Compound	Symmetry	Theory	Remark	Result
CaAl2C2	P-3m1	PBEsol	-	Debye temperature ΘD from the average sound velocity 850.4 K
Co3HfB	Pm-3m	RPA@PBEsol	doubtful: it includes the strain energy of another functional's geometry	formation energy -0.32 eV/atom